DFT results

Experiment gives CdS (P63mc) a band gap of 2.4 eV (greenockite). When wurtzite cadmium sulphide is calculated with HSE06@PBE, the calculated band gap is 2.11 eV.